Computed values

r2SCAN gives an O atom (neighbours Ga at 1.86 Å (which has 3 O), Ga at 1.90 Å (4 O), Ga at 1.92 Å (4 O); 2.14 Å from the defect) at an O vacancy (charge +1; the missing O was bonded to 1 In and 2 Ga; nearest metals Ga at 1.7 Å, In at 1.9 Å, Ga at 2.3 Å, Ga at 3.2 Å and Ga at 3.4 Å) in amorphous indium-gallium oxide (1:5 In:Ga) (remark: not checked against measurements; a learned potential made the glass; this form is never the stable one in HSE06) an isotropic hyperfine interaction constant of the ¹⁷O nucleus of -70.1 MHz, a principal value of A(¹⁷O) with the smallest magnitude of -58.0 MHz, a principal ¹⁷O HFCC (middle in magnitude) of -58.4 MHz and a largest-magnitude principal value of the ¹⁷O hyperfine tensor of -93.7 MHz. HSE06 on r2SCAN geometries gives an O atom (neighbours Ga at 1.85 Å (which has 4 O), Zn at 1.94 Å (3 O), Zn at 2.02 Å (4 O), Zn at 2.09 Å (3 O); 2.77 Å from the defect) at an O vacancy (charge +1; the missing O was bonded to 4 Zn; nearest metals Zn at 1.9 Å, Zn at 1.9 Å, Zn at 2.1 Å, Zn at 2.8 Å and Ga at 3.3 Å) in amorphous gallium-zinc oxide (1:1 Ga:Zn) (remark: not checked against measurements; a learned potential made the glass; this form is never the stable one in HSE06) an isotropic hyperfine interaction constant of the ¹⁷O nucleus of -77.0 MHz, a principal value of A(¹⁷O) with the smallest magnitude of -65.0 MHz, a principal ¹⁷O HFCC (middle in magnitude) of -65.0 MHz and a largest-magnitude principal value of the ¹⁷O hyperfine tensor of -102 MHz.